Formula; Symmetry; Case; Method; Ionization potential [eV]
PbCdSSe; R3m; (11-20) surface, 10.4 Å film; PBE; 5.17
GaN; -; slab cut parallel to the (10-10) plane, thickness ~8 Å, In replacing the outermost Ga atoms; HSE06@PBE; 5.55
In2GaSb3; P3m1; (11-20) surface, 4.5 Å film; PBE; 4.68
Mg3ZnO4; R-3m; (11-20) surface, 6.0 Å film; r2SCAN; 4.95